Calculated properties

When delafossite AgInO2 (space group R-3m, No. 166) is calculated with DFT-r2SCAN, the calculated band gap is 0.70 eV. Experimentally, AgInO2 (R-3m) has a band gap of 1.9 eV (α, delafossite).